According to r2SCAN+rVV10, B₂H₆ adsorbate on the (110) face of fluorinated rutile SnO₂, 4.7 terminal F/nm² and 4.7 bridging F/nm² (not dissociated, surface concentration 0.78E14 cm-2) (remark: at best metastable, as a reacted form is lower in r2SCAN+rVV10) has a distortion energy of the surface on adsorption of 0.01 eV, an adsorbate deformation energy of 0.00 eV, an interaction energy of the deformed adsorbate and surface of -0.29 eV and a nonlocal vdW term of the adsorption energy of -0.16 eV.

At the r2SCAN+rVV10 level, acetic acid adsorbed on hydroxylated α-Al2O3(0001), with 5.1 terminal OH and 5.1 bridging OH per nm² (not dissociated, surface concentration 0.73E14 cm-2) (remark: a bond of the surface opens) shows a distortion energy of the surface on adsorption of 1.36 eV, an adsorbate deformation energy of 0.45 eV, an interaction energy of the deformed adsorbate and surface of -3.35 eV and a nonlocal vdW term of the adsorption energy of -0.34 eV.

According to r2SCAN+rVV10, SiH3(NMe2) adsorbed on Pt(111), with a quarter layer of O in fcc hollows (2×2) (not dissociated, surface concentration 0.94E14 cm-2) (remark: at best metastable, as a reacted form is lower in r2SCAN+rVV10) has a distortion energy of the surface on adsorption of 0.25 eV, an adsorbate deformation energy of 0.32 eV, an interaction energy of the deformed adsorbate and surface of -1.79 eV and a nonlocal vdW term of the adsorption energy of -0.60 eV.

At the r2SCAN+rVV10 level, O₂ adsorbed on the clean m-ZrO₂(001) surface (not dissociated, surface concentration 0.93E14 cm-2) (remark: the surface is metastable, as it has a lower form) shows a distortion energy of the surface on adsorption of 0.02 eV, an adsorbate deformation energy of 0.00 eV, an interaction energy of the deformed adsorbate and surface of -0.32 eV, a nonlocal vdW term of the adsorption energy of -0.13 eV, a ΔZPE_ads of 0.03 eV and a highest-frequency harmonic mode of the adsorbate of 1598 cm-1.

According to r2SCAN+rVV10, MgCp2 adsorbed on bare TiN(111), ending in Ti (not dissociated, surface concentration 1.08E14 cm-2) (remark: partly dissociated, with a bond stretched by over 18%; may include a change of the slab's magnetic state; the slab's magnetism is unchecked; the slab's magnetism is probably much exaggerated; at best metastable, as a reacted form is lower in r2SCAN+rVV10) has a distortion energy of the surface on adsorption of 0.62 eV, an adsorbate deformation energy of 9.72 eV, an interaction energy of the deformed adsorbate and surface of -14.08 eV and a nonlocal vdW term of the adsorption energy of -1.03 eV.

At the r2SCAN+rVV10 level, NH₂ adsorbed on the bare (110) facet of Cu (not dissociated, surface concentration 0.93E14 cm-2) shows a distortion energy of the surface on adsorption of 0.10 eV, an adsorbate deformation energy of 0.03 eV, an interaction energy of the deformed adsorbate and surface of -3.21 eV, a nonlocal vdW term of the adsorption energy of -0.13 eV, a ΔZPE_ads of 0.19 eV and a highest-frequency harmonic mode of the adsorbate of 3569 cm-1.

At the r2SCAN+rVV10 level, C₂H₆ on clean β-Si₃N₄(0001) (not dissociated, surface concentration 0.67E14 cm-2) (remark: the surface is metastable, as it has a lower form; at best metastable, as a reacted form is lower in r2SCAN+rVV10) shows a distortion energy of the surface on adsorption of 0.11 eV, an adsorbate deformation energy of 0.13 eV, an interaction energy of the deformed adsorbate and surface of -0.81 eV and a nonlocal vdW term of the adsorption energy of -0.20 eV.

According to r2SCAN+rVV10, MoO2Cl2 adsorbed on fluorinated hexagonal La2O3(0001), with 15.0 F per nm² (coverage 0.83 per nm², intact) (remark: one of several forms of this termination; the surface is metastable, as it has a lower form) has a distortion energy of the surface on adsorption of 0.16 eV, an adsorbate deformation energy of 0.27 eV, an interaction energy of the deformed adsorbate and surface of -1.53 eV, a nonlocal vdW term of the adsorption energy of -0.40 eV, a ΔZPE_ads of 0.03 eV and a highest-frequency harmonic mode of the adsorbate of 1035 cm-1.

According to r2SCAN+rVV10, a methanol molecule adsorbed on the clean (100) surface of TiC (not dissociated, surface concentration 0.82E14 cm-2) has a distortion energy of the surface on adsorption of 0.06 eV, an adsorbate deformation energy of 0.01 eV, an interaction energy of the deformed adsorbate and surface of -0.91 eV, a nonlocal vdW term of the adsorption energy of -0.20 eV, a ΔZPE_ads of 0.06 eV and a highest-frequency harmonic mode of the adsorbate of 3717 cm-1.

At the r2SCAN+rVV10 level, ZnEt2 adsorbed on fluorinated wurtzite ZnO(0001), with 5.6 bridging F per nm² (coverage 0.92 per nm², intact) (remark: the slab has an unscreened polarization field; a bond of the surface opens) shows a distortion energy of the surface on adsorption of 1.11 eV, an adsorbate deformation energy of 1.12 eV, an interaction energy of the deformed adsorbate and surface of -4.01 eV and a nonlocal vdW term of the adsorption energy of -0.55 eV.

According to r2SCAN+rVV10, MeOH adsorbed on graphite(0001) (not dissociated, surface concentration 0.77E14 cm-2) has a distortion energy of the surface on adsorption of 0.00 eV, an adsorbate deformation energy of 0.00 eV, an interaction energy of the deformed adsorbate and surface of -0.24 eV, a nonlocal vdW term of the adsorption energy of -0.15 eV, a ΔZPE_ads of 0.02 eV and a highest-frequency harmonic mode of the adsorbate of 3803 cm-1.